Ga7As5Sb2 in P1, neutral Ga-on-Sb antisite (site 1 of 2), 28-atom cell | GGA-PBEsol | theoretical gap between filled and empty levels: 0.000 eV
AlCo2Ta2Sb in I-42d, #122 | HSEsol+SOC | theoretical smallest direct gap: 1.298 eV